First-principles data

According to LAK ΔSCF on r2SCAN geometries, an O atom (neighbours Zn at 1.86 Å (which has 4 O), Zn at 1.88 Å (4 O), In at 2.05 Å (5 O); 2.45 Å from the defect) at interstitial H (charge -1; as H on metal; nearest metals In at 1.9 Å, In at 2.1 Å, In at 3.0 Å, Zn at 3.3 Å and Ga at 3.6 Å) in a-InGaZnO (In:Ga:Zn = 4:2:3) (remark: not checked against measurements; a learned potential made the glass; usually not the lowest form at this charge; without the cell's charged background, about 0.2 eV higher per unit of positive charge) has an O 1s core-level binding energy shift relative to the O average in the defect-free film of -0.67 eV.
At the HSE06 ΔSCF on r2SCAN geometries level, an O atom (neighbours In at 2.10 Å (which has 6 O), In at 2.12 Å (6 O), In at 2.17 Å (6 O), In at 2.21 Å (5 O)) in a-In2O3 (sample 1, generated by quenching, no defect introduced) (remark: not checked against measurements; a learned potential made the glass) shows an O 1s core-level binding energy shift relative to the O average in the defect-free film of 0.52 eV.
According to HSE06 ΔSCF, an O atom (bonded to 1 H at 0.97 Å and 2 Hf at 2.08 to 2.10 Å; bonded to the added H; 1.6 Å into the amorphous HfO2 from the SiO2/HfO2 interface nearest the channel's lower face) at interstitial H (charge +1; 1.0 Å into the amorphous HfO2 from the SiO2/HfO2 interface nearest the channel's lower face) in a stack of HfO2/SiO2 on Si(110) (remark: atoms' shifts narrowly missed their lab check; one small model of the interface) has an O 1s core-level shift (CLS) referenced to the same atom in the defect-free cell of 2.71 eV.
According to PBEsol ΔSCF on HSE06 geometries, an O atom (bonded to 3 Hf at 2.02 to 2.09 Å; 2.9 Å from the defect's centre; 3.2 Å into the monoclinic HfO2 from the interface) at an O vacancy with added 2 H (charge -2; 1.2 Å into the monoclinic HfO2 from the interface) in a stack of monoclinic HfO2(001) on amorphous SiO2 (remark: atoms' shifts narrowly missed their lab check; one small model of the interface) has an O 1s core-level shift (CLS) referenced to the same atom in the defect-free cell of -0.48 eV, an initial-state contribution to the O 1s core-level shift relative to the same atom without the defect of -0.40 eV and a final-state relaxation contribution to the O 1s BE shift vs. the same atom with no defect of -0.08 eV.
According to PBEsol ΔSCF on r2SCAN geometries, In on Sn's site next to interstitial H in rutile SnO2 (P42/mnm) (charge 0, atom: O with 2 Sn at 2.02 to 2.03 Å and 1 In at 2.14 Å, 2.1 Å from the defect) (remark: such values missed their lab check) has an O 1s binding energy shift with respect to the pristine bulk of -0.43 eV.
According to RPBE ΔSCF on r2SCAN+rVV10 geometries, an O atom (in C3H7O; bonded to C, and to 3 Ru of the surface) of reacted acetone (turned into C3H7O (with H from the slab, on Ru)) on Ru(0001), with a full layer of H in fcc hollows (coverage 0.99 per nm²) (remark: not checked against measurements; other products may be lower) has a core-level O 1s binding-energy shift (relative to O bonded to C in gaseous acetone, after adding the adsorbate-free surface's work function) of -1.70 eV.
At the PBEsol ΔSCF on HSE06 geometries level, an O atom (bonded to 3 Al at 1.74 to 1.90 Å; 2.6 Å from the defect's centre; 4.7 Å into the amorphous Al2O3 from the interface) at an O vacancy (charge +2; 5.4 Å into the amorphous Al2O3 from the interface) in a stack of β-phase Ga2O3(-201) with an amorphous Al2O3 overlayer (remark: atoms' shifts narrowly missed their lab check; one small model of the interface; the glass has partly ordered; includes a wider rearrangement of the stack; atoms move off their sites; includes this model's interface dipole) shows a core-level O 1s binding-energy shift (relative to the mean line inside the β-Ga2O3 without the defect) of 0.63 eV, an initial-state part of the O 1s shift (relative to the mean line inside the β-Ga2O3 without the defect) of -0.50 eV and a final-state (screening) part of the O 1s shift (relative to the mean line inside the β-Ga2O3 without the defect) of 1.13 eV.
At the LAK ΔSCF on r2SCAN geometries level, an O atom (bonded to 2 Si at 1.62 to 1.66 Å with an angle of 123°; 3.6 Å into the amorphous SiO2 from the electrode's outer plane) in a stack of Mo(110)/a-SiO2/Mo(110) stack with 1.8 extra O atoms per nm² (remark: atoms' shifts narrowly missed their lab check; one small model of the interface; the stack has a lower, rebuilt form; the shift's zero is unsure by a few tenths of an eV) shows a ΔBE(O 1s) vs. the mean in amorphous SiO2 at 3–5.5 Å from the metal of -0.50 eV.
According to PBEsol ΔSCF on r2SCAN+rVV10 geometries, an O atom (in C3H8ClOSi; bonded to H and Si; donating an H bond to O) of the adsorbed product of the step O-Si(nPr)Cl2* + H2O → O-Si(nPr)Cl(OH)* + HCl (earlier: Si(nPr)Cl3 binds at O-H and loses Cl as HCl) on a-SiO2 functionalized with OH at 4.1 groups/nm² (areal coverage of 0.69 per square nanometer) (remark: not checked against measurements; one small patch, and a learned potential made the glass; the surface is metastable, as it has a lower form; the product may have lower forms) has an O 1s BE shift from O with 2 bonded H neighbors in H2O vapor of -1.77 eV.
According to r2SCAN ΔSCF, a defect pair of an oxygen-for-nitrogen substitution and an oxygen-for-nitrogen substitution in wurtzite AlN (charge -2, atom: O with 3 Al at 1.74 to 1.87 Å, part of the defect) (remark: such values missed their lab check) has an O 1s BE shift referenced to the oxygen-on-nitrogen defect with charge +1 of -3.29 eV, an initial-state contribution to the O 1s core-level shift relative to substitutional O on the N site in charge state +1 of -3.61 eV and an O 1s XPS shift due to final-state effects (referenced to oxygen substituting for nitrogen in the +1 charge state) of 0.32 eV.
At the RPBE ΔSCF on r2SCAN+rVV10 geometries level, an O atom (bonded to H and C, and to Cu of the surface) of intact adsorbed ethylene glycol on bare Cu(111) (coverage 1.14 per nm²) (remark: not checked against measurements) shows a core-level O 1s binding-energy shift (relative to O bonded to H and C in gaseous glycol, 1.42 Å from its heavy neighbour, after adding the adsorbate-free surface's work function) of -1.12 eV.
At the HSE06 ΔSCF on r2SCAN geometries level, C on O's site next to N on O's site in beta-Ga2O3 (C2/m) (charge +3, on the O site with 3 Ga at 1.84 to 1.94 Å, atom: O with 1 C at 1.38 Å and 2 Ga at 2.05 Å, 1.4 Å from the defect) (remark: such values missed their lab check) shows an O 1s XPS chemical shift vs. the equivalent site in the defect-free crystal of 2.95 eV and an O 1s core-level shift with respect to the site-averaged pristine bulk value of 2.72 eV.